tungsten(VI) sulfide (Pm-3m, no. 221); AM05; bulk modulus K 103 GPa
MoAlN2 (P3m1, no. 156); PET-OMAD-S (machine-learned potential); bulk modulus K 234 GPa
Au (Fm-3m); revTPSS; bulk modulus K 179 GPa; vs lab value: bulk modulus 180 GPa (fcc)
GeSi11 (P3m1, no. 156); SevenNet-l3i5 (machine-learned potential); bulk modulus K 90 GPa
ScCuZn (Cmcm, no. 63); PET-OMat-S (machine-learned potential); bulk modulus K 89 GPa
Cd4HgS5 (P6_3mc, no. 186); PET-OMAD-S (machine-learned potential); bulk modulus K 60 GPa
TiIrO4 (Pmmm); MACE-MPA-0 (machine-learned potential); bulk modulus K 213 GPa
LaBeSbO (P4/nmm, no. 129); MACE-MPA-0 (machine-learned potential) (remark: doubtful: the cell is unstable against strain in DFT); bulk modulus K 77 GPa
YHf2Zr (P-6m2, no. 187); PET-MAD-S 1.6 (machine-learned potential); bulk modulus K 71 GPa
Zr2Ti2CN3 (R3m); PET-OMAD-S (machine-learned potential); bulk modulus K 238 GPa
ZnSc2Se2Te2 (C2); SevenNet-l3i5 (machine-learned potential); bulk modulus K 24 GPa
vanadous chloride (C2/m, no. 12); rVV10; bulk modulus K 28 GPa; vs lab value: VCl2 (P-3m1): bulk modulus 22.5 GPa
Mg (R-3m); MEAM (force field); bulk modulus K 37 GPa; vs lab value: Mg (P63/mmc): bulk modulus 35.5 GPa
ZrGeN2 (P4/mmm); PBEsol; bulk modulus K 195 GPa
W4Ti (R-3m, no. 166); EAM (force field); bulk modulus K 239 GPa
CdZnSnO4 (Pmma, no. 51); PBE; bulk modulus K 130 GPa
TaVN2 (Pmm2, no. 25); PET-OMat-S (machine-learned potential); bulk modulus K 332 GPa
ZrSiC2 (P3m1, no. 156), ordering with P3m1 symmetry, 38% of pairs unlike; PET-OMAD-S (machine-learned potential); bulk modulus K 161 GPa
CoCu3 (R-3m, no. 166); EAM (force field); bulk modulus K 134 GPa
Gd2GeSi (Amm2, no. 38); PET-OMat-S (machine-learned potential); bulk modulus K 64 GPa
hexagonal zinc monoselenide; LDA; bulk modulus K 71 GPa; vs lab value: ZnSe (F-43m): bulk modulus 59 GPa (polycrystal, 298 K)
In6AlBN8 (P-42m, no. 111); GFN1-xTB (tight binding); bulk modulus K 93 GPa
CdMnTe2 (R3m, no. 160); PBE (remark: not the ground state); bulk modulus K 37 GPa; vs lab value: Cd0.5Mn0.5Te (alloy, zincblende, F-43m): bulk modulus 40 GPa (ultrasonic)
Mg2Pd3O8 (P6_3mc, no. 186); PBEsol; bulk modulus K 136 GPa
Zn2SnGeO6 (R3, no. 146); MACE-MPA-0 (machine-learned potential); bulk modulus K 148 GPa
Ta3Ni4 (R-3, no. 148); EAM (force field); bulk modulus K 197 GPa
LaZnGa (P-6m2, no. 187); SevenNet-0 (machine-learned potential); bulk modulus K 53 GPa
TaGe (P63/mmc); PBE; bulk modulus K 114 GPa
Sn2Si3CGe4 (R3m, no. 160); PET-MAD-S 1.6 (machine-learned potential); bulk modulus K 72 GPa
rock-salt magnesium monosulfide (Fm-3m, no. 225); PBE; bulk modulus K 75 GPa; vs lab value: bulk modulus 78.9 GPa
TiSnSi8C10 (R3m, no. 160); PBEsol; bulk modulus K 203 GPa
Sn3SiSe8 (P-3m1, no. 164); MACE-MPA-0+D3(BJ) (machine-learned potential); bulk modulus K 30 GPa